DFT results

Calculations on AuCl3 [#14] (P = 8 GPa) with DD-r2SCANH yield a calculated band gap of 1.87 eV.
Calculations on VSe2 [#160] with DFT-LDA yield a calculated band gap of 0.00 eV.